one Ir adatom on strained Au(111) (ε_xx = ε_yy = +1.5%) by transition-state theory on RPBE with r2SCAN+rVV10's prefactor (remark: not checked against measurements; functionals disagree on its spin; only a scale, as the barrier is under 3 kT) => rate per path of hopping in the easiest direction (250 °C) 1.4e+11 s⁻¹, rate per path of hopping in the easiest direction (400 °C) 2.7e+11 s⁻¹